Calculated properties

| compound | case | theory | remark | result |
|---|---|---|---|---|
| the gas-phase reaction SiBr2(CH3)2 → SiBr(CH2)(CH3) + HBr | - | optB88-vdW//PBE0-D3(BJ) | not checked against measurements | 298 K enthalpy of reaction 306.0 kJ mol⁻¹ |
| the gas-phase reaction SiCl3(NHiPr) → SiCl3(NH2) + propene | - | r2SCAN-D4//PBE0-D3(BJ) | not checked against measurements | molar enthalpy of reaction, Δ_rH_m, at 298 K 74.2 kJ mol⁻¹ |
| gas-phase reaction MeCpH → cyclo[C(CH2)CHCHCHCH] + H2 | MeCpH: 1-methylcyclopentadiene | ωB97M-V//PBE0-D3(BJ) | not checked against measurements | 298 K enthalpy of reaction 127.3 kJ mol⁻¹ |
| the gas-phase insertion NiCl2 + SiH2 → Ni(SiH2Cl)Cl | - | r2SCAN-D4//ωB97X-D3(BJ) | the same calculation in ωB97M-V missed its lab check on transition metals' reaction enthalpies; a species has a lower, rearranged form; the bond is only partly broken in the product | H(products) − H(reactants) at 298 K -256.3 kJ mol⁻¹ |
| gas-phase reaction ZnCl(OMe) → ZnHCl + HCHO | - | PBE0-D3(BJ) | not checked against measurements | molar enthalpy of reaction, Δ_rH_m, at 298 K 107.1 kJ mol⁻¹; entropy change of the reaction at 298 K and 1 bar 134 J/(mol K) |
| gas-phase reaction Sc(OiPr)3 → ScH(OiPr)2 + Me2CO | - | ωB97M-V//PBE0-D3(BJ) | not checked against measurements | molar enthalpy of reaction, Δ_rH_m, at 298 K 222.8 kJ mol⁻¹; Gibbs free energy change of the reaction at 298 K and 1 bar 171 kJ mol⁻¹; Gibbs free energy change of the reaction at 500 K and 1 bar 134 kJ mol⁻¹; Gibbs free energy change of the reaction at 700 K and 1 bar 96 kJ mol⁻¹ |
| gas-phase reaction Al(C2H5)2Cl → Al(C2H5)(CH2)Cl + CH3 | - | r2SCAN+rVV10//PBE0-D3(BJ) | not checked against measurements | 298 K enthalpy of reaction 313.7 kJ mol⁻¹ |
| gas-phase reaction Si(OMe)3(StBu) → Si(OMe)3(SH) + Me2C=CH2 | - | ωB97M(2)//PBE0-D3(BJ) | not checked against measurements | molar enthalpy of reaction, Δ_rH_m, at 298 K 78.7 kJ mol⁻¹ |
| the gas-phase insertion TiCl4 + SiCl2 → Ti(SiCl3)Cl3 | - | PBE0-D3(BJ)//ωB97X-D3(BJ) | the same calculation in ωB97M-V missed its lab check on transition metals' reaction enthalpies | H(products) − H(reactants) at 298 K -90.4 kJ mol⁻¹ |
| the gas-phase reaction RuH2(CO)4 → Ru(CO)4 + H2 | - | ωB97M-V//PBE0-D3(BJ) | not checked against measurements | molar enthalpy of reaction, Δ_rH_m, at 298 K 118.8 kJ mol⁻¹; Gibbs free energy change of the reaction at 298 K and 1 bar 81 kJ mol⁻¹; Gibbs free energy change of the reaction at 500 K and 1 bar 56 kJ mol⁻¹; Gibbs free energy change of the reaction at 700 K and 1 bar 30 kJ mol⁻¹ |
| gas-phase ligand exchange Nb((CH3)3CN)(N(CH3)2)3 + AlCl3 → Nb((CH3)3CN)(N(CH3)2)2Cl + Al(N(CH3)2)Cl2 | - | PW6B95-D3(BJ)//ωB97X-D3(BJ) | not checked against measurements | H(products) − H(reactants) at 298 K -49.1 kJ mol⁻¹ |
| Cl + SiH$_{2}$Cl$_{2}$ → HCl + SiHCl$_{2}$ (abstraction, gas phase) | - | ωB97M-V//ωB97X-D3(BJ) | - | H(products) − H(reactants) at 298 K -45.3 kJ mol⁻¹; ΔG$_{r}$ at 1 bar and 100 °C -57.1 kJ mol⁻¹; ΔG$_{r}$ at 1 bar and 200 °C -60.2 kJ mol⁻¹; ΔG$_{r}$ at 1 bar and 300 °C -63.3 kJ mol⁻¹; ΔG$_{r}$ at 1 bar and 400 °C -66.3 kJ mol⁻¹ |
| gas-phase reaction SiI3OCH3 → SiIOCH3 + I2 | - | RPBE//PBE0-D3(BJ) | not checked against measurements | 298 K enthalpy of reaction 221.5 kJ mol⁻¹ |
| the gas-phase reaction ZnH(OiPr) → ZnH2 + Me2CO | - | ωB97M(2)//PBE0-D3(BJ) | not checked against measurements | molar enthalpy of reaction, Δ_rH_m, at 298 K 96.9 kJ mol⁻¹ |
| reaction of SiCl$_{4}$ with (CH$_{3}$)$_{3}$CNH$_{2}$ to form SiCl$_{3}$NHC(CH$_{3}$)$_{3}$ and HCl in the gas phase | - | r2SCAN-D4//ωB97X-D3(BJ) | - | H(products) − H(reactants) at 298 K 12.4 kJ mol⁻¹ |
| gas-phase reaction CH3NHCN → CH3 + NHCN | - | ωB97M(2)//PBE0-D3(BJ) | - | 298 K enthalpy of reaction 327.2 kJ mol⁻¹ |
| gas-phase ligand exchange between TiF$_{4}$ and AlI$_{3}$ to form TiF$_{3}$I and AlFI$_{2}$ | - | CCSD(T)//ωB97X-D3(BJ) | not checked against measurements | H(products) − H(reactants) at 298 K 1.6 kJ mol⁻¹ |
| gas-phase reaction ZrCp2(NMe2)2 → ZrCp2H(NMe2) + MeN=CH2 | - | ωB97M-V//PBE0-D3(BJ) | not checked against measurements | molar enthalpy of reaction, Δ_rH_m, at 298 K 150.1 kJ mol⁻¹; Gibbs free energy change of the reaction at 298 K and 1 bar 95 kJ mol⁻¹; Gibbs free energy change of the reaction at 500 K and 1 bar 57 kJ mol⁻¹; Gibbs free energy change of the reaction at 700 K and 1 bar 20 kJ mol⁻¹ |
| gas-phase reaction Al(CH3CH(CH3)O)(CH3)2 + Si(NH2)(OSiH3)3 → Al(CH3)2(NH2) + Si(OSiH3)3(OCH(CH3)2) | second reactant: a molecular model of an amino group on oxide; surface modeled: silicon oxynitride | PW6B95-D3(BJ)//ωB97X-D3(BJ) | not checked against measurements | H(products) − H(reactants) at 298 K -7.9 kJ mol⁻¹ |
| the gas-phase reaction HN(CH3)2 → CH3NHCH2 + H | - | rev-vdW-DF2//PBE0-D3(BJ) | not checked against measurements | 298 K enthalpy of reaction 374.5 kJ mol⁻¹ |
| the gas-phase ligand exchange NbCl5 + Al(N(CH3)2)3 → Nb(N(CH3)2)Cl4 + Al(N(CH3)2)2Cl | - | PW6B95-D3(BJ)//ωB97X-D3(BJ) | not checked against measurements | H(products) − H(reactants) at 298 K -85.1 kJ mol⁻¹ |
| gas-phase reaction Al(acac)I2 → Al(CH3)I2 + CH3C(O)CHCO | acac: acetylacetonate | RPBE//PBE0-D3(BJ) | not checked against measurements | 298 K enthalpy of reaction 270.8 kJ mol⁻¹ |
| gas-phase ligand exchange Mo(CH2CHCH2)Cp(CO)2 + AlCl3 → Mo(CH2CHCH2)Cl(CO)2 + AlCpCl2 | - | r2SCAN-D4//ωB97X-D3(BJ) | not checked against measurements | H(products) − H(reactants) at 298 K 152.3 kJ mol⁻¹ |
| gas-phase reaction Ga(iPr)3 + NH3 → Ga(iPr)2(NH2) + C3H8 | - | PBE0-D3(BJ) | not checked against measurements | molar enthalpy of reaction, Δ_rH_m, at 298 K -72.4 kJ mol⁻¹; entropy change of the reaction at 298 K and 1 bar 29 J/(mol K) |